Simulation summary

We ran TM on La2PdPtGe2N2 (P-4m2) and found that its mean density of states in a window of roughly ±0.4 eV centred on E_F is 0.363 states/eV per atom.
When the point defect V_{Fe}^{0} (site 2 of 4) in Hf3Fe8Ga (Cm) (36-atom cell) is calculated with DFT (PBEsol), the mean density of states in a window of roughly ±0.4 eV centred on E_F is 0.900 states/eV per atom, the spin polarisation in the vicinity of the Fermi level is -4.54 %, the net spin magnetization integrated over the cell is 31.8 μB and the max. atomic spin moment m_s is 1.733 μB.
We ran DFT-LDA on Pb substituting for Sb in a sheet of SbSeO (1 in 10) (remark: doubtful: it includes the strain energy of another functional's geometry) and found that its substitution energy is -0.06 eV.
When Hf4C3O (Cmmm) is calculated with optB88-vdW, the mean density of states in a window of roughly ±0.4 eV centred on E_F is 0.227 states/eV per atom.
When LuHf2In5 (Cmmm) is calculated with HSE06 hybrid DFT, the calculated band-gap energy is 0.00 eV.
When the (010) surface of Sn5BiSe6 (C2/m) (6.2 Å film) is calculated with PET-OMat-S (machine-learned potential) (remark: doubtful), the surface energy σ is 0.36 J/m².
When Zn2SnGeAs4 (C2) is calculated with PET-MAD-S 1.6+D3(BJ) (machine-learned potential), the mean atomic volume is 23.5 A^3/atom.
We ran DFT (PBEsol) on the Ti2CrIr(110) surface (Fm-3m) (6.4 Å film) and found that its magnetic moment per atom is 0.44 μB/atom.
When GaAlAsSb (Pmc21) is calculated with PET-OMat-S (machine-learned potential), the mean atomic volume is 26.8 A^3/atom.
We ran DFT (PBEsol) on the point defect H_{i}^{0} in IrZnGa4 (I4/mcm) (24-atom cell) and found that its mean density of states in a window of roughly ±0.4 eV centred on E_F is 0.368 states/eV per atom.
When the point defect In_{Mg} in antiperovskite MgCo3C (25% In) is calculated with r2SCAN meta-GGA, the mean density of states in a window of roughly ±0.4 eV centred on E_F is 0.783 states/eV per atom, the spin polarisation in the vicinity of the Fermi level is -25.57 %, the net spin magnetization integrated over the cell is 11.48 μB and the max. atomic spin moment m_s is 1.070 μB.
We ran DFT (PBEsol) on a nanosheet of HfZrS2Te2 and found that its mean density of states in a window of roughly ±0.4 eV centred on E_F is 0.211 states/eV per atom.
When Y3Cu2Pd2Ga4 (Cm) is calculated with PET-MAD-S 1.6 (machine-learned potential), the v_t (polycrystal) is 2.302 km s⁻¹ and the Debye temperature Θ_D from the average sound velocity is 291.1 K.
When the Na2ZnSiSe4(100) surface (I-4) (10.0 Å film) is calculated with HISS, the electron affinity χ is 3.06 eV.
When Zr2S (P-3m1) is calculated with r2SCAN meta-GGA, the length of lattice vector a is 3.527 Å and the c-axis lattice parameter is 5.658 Å.
When Mg3Rh2Cu (P4/mmm) is calculated with r2SCAN meta-GGA, the mean atomic volume is 14.8 A^3/atom.